First-principles data

α-aluminum(III) oxide (R-3c, No. 167), Hf–vacancy complex (Hf_Al–V_O), charge -2, spin 1/2, about C1 symmetry
functional: r²SCAN on HSE06 geometries
sum of Al atomic spin populations: 0.30 electrons
sum of Hf atomic spin populations: 0.43 electrons
sum of O atomic spin populations: 0.27 electrons

wurtzite aluminium nitride (P6_3mc, No. 186), Hf–S complex (Hf_Al–S_N), charge +1, spin 1/2, about Cs symmetry
functional: r²SCAN on HSE06 geometries
sum of Al atomic spin populations: 0.21 electrons
sum of Hf atomic spin populations: 0.50 electrons
sum of N atomic spin populations: 0.21 electrons
sum of S atomic spin populations: 0.08 electrons